Simulation summary

ordered Hf0.5Zr1.5TlC [P3m1] by DFT (r2SCAN) → ΔEf -0.75 eV per atom
Nb2Ti [Fmmm] by DFT (r2SCAN) → volume 17.8 A^3/atom
HgNO2 [P21/c] by hybrid DFT (HSE06) → computed lowest direct bandgap 3.37 eV
Pb2Na2Te3 [R-3m] by r2SCAN+rVV10 → magnetization M 0.00 Bohr magnetons per atom
Mg2LiGeP3 [Cc] by DFT (r2SCAN) → volume 20.6 A^3/atom
β-Al2TiO5 [Cmcm] by hybrid DFT (HSE06) → computed E_gap 4.75 eV
Cs2BaIr [Cmcm] by optB86b-vdW → ΔEf 0.26 eV per atom
BeCoFeV [F-43m] by DFT (r2SCAN) → computed E_gap 0.22 eV
W2Li3O7 [Cmc21], wavelength: 633, thickness: 10 by r2SCAN+rVV10 → polarization-dependent reflectance difference (633 nm) 13 points
NiLaSrO4 [I4mm] by DFT (r2SCAN) → largest local moment 1.05 Bohr magnetons, magnetic polarization J 0.00 T, abs((N_↑ − N_↓)/(N_↑ + N_↓)) at EF 0.00 %, energy by which FM order is favored over the best competing order -5 meV per magnetic atom
Ni3ZnMgO8 [R-3m] by r2SCAN+U → compression modulus 117 GPa
AuAlSnTe4 [C2] by HSE06+D3 → ΔEf -0.20 eV per atom
VHfO3 [R3c], temperature: 300 by r2SCAN+U → four-phonon scattering fraction for heat-carrying modes at room temperature from the Boltzmann transport equation with r2SCAN+U 3.0 %, Λ50 (r2SCAN+U phonon BTE, 300 K) 126.9 nm
InSnSbO6 [P42nm] by DD-r2SCANH with spin-orbit coupling → DD-r²SCANH Eg(min. direct) − Eg(fundamental) 0.00 eV
ScMo2C2H [Imm2] by DFT (r2SCAN) → ΔEf -0.40 eV per atom
Zn8Cu9Ca2(0001) surface [R-3m] by DFT (r2SCAN) → surface energy per unit area 1.26 J/m²